Crystal & Space group & System & Functional & Remark & Result \\
\hline
monoclinic HfO2 & P21/c & Sn on Hf's site next to Y on Hf's site, charge 0, spin 1/2, about C1 symmetry, nucleus: O with 3 Hf at 2.05 to 2.13 Å, 2.74 Å from the atom with the most spin & r2SCAN on HSE06 geometries & in a test radical the isotropic part was over 25% off the all-electron value & a_iso(¹⁷O) -4.75 MHz; uniaxial hyperfine constant b of the oxygen-17 nucleus (A∥ = a + 2b) -5.45 MHz \\
α-quartz silica & - & N at the O position adjacent to a Na interstitial (N_{O}–Naᵢ), charge -1, spin 1/2, about C1 symmetry, nucleus: O with 2 Si at 1.60 to 1.66 Å, 1.66 Å from the atom with the most spin & hybrid DFT (HSE06) & this charge is never the stable one & a_iso(¹⁷O) -30.8 MHz; uniaxial hyperfine constant b of the oxygen-17 nucleus (A∥ = a + 2b) -4.15 MHz; ¹⁷O nuclear quadrupole coupling e²Qq/h -5.42 MHz; η 0.42; spin density integrated over the atom's Voronoi cell 0.032 electrons; s contribution to the site's PAW-sphere spin magnetisation 0.003 electrons \\
α-alumina & - & Hg at the Al position (Hg_{Al}), charge +1, spin 1, about C3 symmetry, nucleus: O with 4 Al at 1.86 to 1.98 Å, 4.74 Å from the atom with the most spin, mean of 3 alike & DD-PBE0 on HSE06 geometries & - & a_iso(¹⁷O) -2.32 MHz; uniaxial hyperfine constant b of the oxygen-17 nucleus (A∥ = a + 2b) -1.97 MHz; ¹⁷O nuclear quadrupole coupling e²Qq/h 2.27 MHz; spin density integrated over the atom's Voronoi cell 0.021 electrons \\
rutile germanium dioxide & No. 136 & Fe at the Ge position (Fe_{Ge}), charge 0, spin 1, about D2h symmetry, nucleus: O with 1 Fe at 1.87 Å and 2 Ge at 1.87 to 1.91 Å, 1.87 Å from the atom with the most spin, mean of 4 alike & DD-PBE0 on HSE06 geometries & - & a_iso(¹⁷O) -1.04 MHz; uniaxial hyperfine constant b of the oxygen-17 nucleus (A∥ = a + 2b) -5.92 MHz; ¹⁷O nuclear quadrupole coupling e²Qq/h 7.57 MHz; spin density integrated over the atom's Voronoi cell 0.012 electrons \\
rutile (titanium dioxide) & - & Os at the Ti position (Os_{Ti}), charge -1, spin 1/2, about C2h symmetry, nucleus: O with 2 Ti at 1.87 to 1.93 Å and 1 Os at 2.06 Å, 2.06 Å from the atom with the most spin, mean of 2 alike & r2SCAN on HSE06 geometries & in a test radical the isotropic part was over 25% off the all-electron value & a_iso(¹⁷O) -1.29 MHz; uniaxial hyperfine constant b of the oxygen-17 nucleus (A∥ = a + 2b) 0.61 MHz \\
HfZrO4 & Pc & Ta on Hf's site next to a vacancy of O, polar orthorhombic phase, Hf and Zr in alternate (001) planes, charge -2, spin 1/2, on the O site with 1 Hf and 2 Zr at a mean 2.11 Å, about C1 symmetry, nucleus: O with 2 Zr at 2.08 to 2.20 Å, 1 Hf at 2.15 Å and 1 Ta at 2.38 Å, 2.38 Å from the atom with the most spin & PBEsol on HSE06 geometries & - & a_iso(¹⁷O) -4.66 MHz; uniaxial hyperfine constant b of the oxygen-17 nucleus (A∥ = a + 2b) -2.87 MHz; ¹⁷O nuclear quadrupole coupling e²Qq/h -1.57 MHz; spin density integrated over the atom's Voronoi cell 0.038 electrons \\
baddeleyite (zirconia) & - & Ru at the Zr position (Ru_{Zr}), charge -3, spin 1/2, about C1 symmetry, nucleus: O with 3 Zr at 2.07 to 2.16 Å, 2.99 Å from the atom with the most spin & PBEsol on HSE06 geometries & this charge is never the stable one & a_iso(¹⁷O) -19.1 MHz; uniaxial hyperfine constant b of the oxygen-17 nucleus (A∥ = a + 2b) -4.00 MHz; ¹⁷O nuclear quadrupole coupling e²Qq/h -0.57 MHz; spin density integrated over the atom's Voronoi cell 0.034 electrons \\
beta-gallium oxide & No. 12 & Ca at the Ga position adjacent to a Ga self-interstitial (Ca_{Ga}–Gaᵢ), charge +1, spin 1/2, on the Ga site with 6 O at a mean 2.00 Å, about C1 symmetry, nucleus: O with 4 Ga at 1.89 to 2.11 Å, 1.89 Å from the atom with the most spin & r2SCAN on HSE06 geometries & this charge is never the stable one; in a test radical the isotropic part was over 25% off the all-electron value & a_iso(¹⁷O) -75.3 MHz; uniaxial hyperfine constant b of the oxygen-17 nucleus (A∥ = a + 2b) -9.74 MHz \\
tetragonal strontium titanate & - & Pt at the Ti position (Pt_{Ti}), charge +1, spin 1/2, about C1 symmetry, nucleus: O with 1 Pt at 1.94 Å, 1 Ti at 2.04 Å and 3 Sr at 2.66 to 2.78 Å, 1.94 Å from the atom with the most spin & r2SCAN on HSE06 geometries & some of the distortion may be the host's own; in a test radical the isotropic part was over 25% off the all-electron value & a_iso(¹⁷O) -13.1 MHz; uniaxial hyperfine constant b of the oxygen-17 nucleus (A∥ = a + 2b) -18.7 MHz \\
bixbyite indium oxide & No. 206 & Zr at the In position adjacent to an In monovacancy (Zr_{In}–V_{In}), charge -1, spin 1/2, on the In site with 6 O at a mean 2.18 Å and the In site with 6 O at a mean 2.19 Å, about C1 symmetry, nucleus: O with 4 In at 2.14 to 2.27 Å, 2.67 Å from the atom with the most spin & r2SCAN on HSE06 geometries & this charge is never the stable one; in a test radical the isotropic part was over 25% off the all-electron value & a_iso(¹⁷O) -5.39 MHz; uniaxial hyperfine constant b of the oxygen-17 nucleus (A∥ = a + 2b) -9.62 MHz \\
periclase (magnesium oxide) & - & B at the Mg position adjacent to Li at the Mg position (B_{Mg}–Li_{Mg}), charge +1, spin 1/2, about Cs symmetry, nucleus: O with 6 Mg at 2.09 to 2.13 Å, 2.94 Å from the atom with the most spin, mean of 2 alike & PBEsol on HSE06 geometries & HSE06, which gave the structure, may spread the hole too far & a_iso(¹⁷O) -1.36 MHz; uniaxial hyperfine constant b of the oxygen-17 nucleus (A∥ = a + 2b) -6.53 MHz; ¹⁷O nuclear quadrupole coupling e²Qq/h -0.70 MHz; spin density integrated over the atom's Voronoi cell 0.040 electrons \\
hexagonal lanthanum oxide & No. 164 & N at the O position adjacent to Si at the La position (N_{O}–Si_{La}), charge +3, spin 1/2, on the O site with 4 La at a mean 2.39 Å, about C1 symmetry, nucleus: O with 1 N at 1.36 Å and 4 La at 2.71 to 3.03 Å, 1.36 Å from the atom with the most spin & DD-PBE0 on HSE06 geometries & - & a_iso(¹⁷O) -26.8 MHz; uniaxial hyperfine constant b of the oxygen-17 nucleus (A∥ = a + 2b) -49.0 MHz; ¹⁷O nuclear quadrupole coupling e²Qq/h -11.4 MHz; spin density integrated over the atom's Voronoi cell 0.280 electrons \\